Calculated properties

Formula  System  Method  Remark  Net spin moment (charge state -3) [μB]  Shortest distance across the vacancy, Si-Si (charge state -3) [Å]  Largest Hirshfeld spin of one atom, on Si (charge state -3) [μB]
near-interfacial silicon vacancy in a SiO₂/Si₀.₇₅Ge₀.₂₅ heterostructure ((110) orientation, Si₀.₇₅Ge₀.₂₅ strained in plane to match silicon)  8.7 Å into the Si0.75Ge0.25 from interface 1, at a site bonded to 4 Si  HSE06  one site in one model; the defect moves or rebonds away from this site; its rebonding leaves an atom further out short of a bond  1  2.36  0.19